Computed values

HfMo<sub>3</sub>Zr<sub>2</sub>C<sub>2</sub>N<sub>4</sub> (Amm2); r²SCAN; density of states within about 0.4 eV of the Fermi energy 0.481 states/eV per atom; maximum zone-centre vibrational frequency of the computational cell 704.1 1/cm